Simulation summary

Formula; Case; Functional; Remark; Energy change on segregation from the lowest-energy site in bulk Rh (negative if energetically favourable) [eV]
interfacial diffusion of Pb at the Rh(111)/α-Al2O3(0001) coincidence interface with Al termination; matched at 3:1 surface cells, rotated by 30°, Al2O3 strained by -2.2% and -2.2%; PBEsol; "the same calculation in r2SCAN missed its lab check; an idealized interface; the cell's two interfaces act on each other across the thin layer"; -1.19
P diffusion along the Σ5 (001) twist grain boundary in fcc Rh; -; PBEsol; the same calculation in r2SCAN missed its lab check; -1.19